Computed values

DFT-r2SCAN predicts that LiZnTiF₇ (space group R3) has a modulus of rigidity of 6 GPa and a Young's modulus of 15 GPa.